Simulation summary

A complex of antisite As on the Ga sublattice and B replacing Ga in GaAs (charge +1, spin 1/2, about Cs symmetry, nucleus: B with 4 As at 2.13 to 2.16 Å, part of the defect, 2.13 Å from the atom with the most spin) was studied in DFT-HSE06, where its ¹¹B quadrupolar coupling constant C$_{Q}$ equals -0.13 MHz, its integrated spin magnetization in the atom's Voronoi volume equals 0.025 electrons, its integrated s spin density inside the atomic PAW sphere equals 0.001 electrons and its integrated p spin density inside the atomic PAW sphere equals 0.005 electrons. Within ωB97M-V/SMD//B3LYP-D4 with no outer waters, aqueous-phase [Cu(NH$_{3}$)(H$_{2}$O)$_{5}$]3+ (octahedral triplet, two unpaired electrons) is found to have a HOMO energy of -12.530 eV, a lowest unoccupied MO energy (orbital may be spatially diffuse) of -3.921 eV, a ΔE$_{solv}$ (continuum model) of -1995.1 kJ mol⁻¹ and an electric dipole moment μ (centre-of-mass origin) of 3.76 D. Within DD-PBE0 on HSE06 geometries, a complex of Al replacing Hf and Zr replacing Hf in monoclinic HfO$_{2}$ (defect charge 0, electron spin 1/2, point symmetry ~C1) (remark: a lower, rearranged state exists) is found to have a total net spin on aluminum atoms of -0.01 electrons, a total net spin on hafnium atoms of -0.02 electrons, a total net spin on oxygen atoms of 1.03 electrons and a total net spin on zirconium atoms of 0.00 electrons. An O atom (bonded to 3 In and 1 Zn at 2.09 to 2.48 Å) in amorphous In-Ga-Zn oxide (In:Ga:Zn = 4:1:1) (defect-free, quenched sample 5) was studied in LAK on r2SCAN geometries (remark: such values missed their lab check; a learned potential made the glass), where its electric quadrupole coupling constant C_Q of the O-17 nucleus equals -2.90 MHz.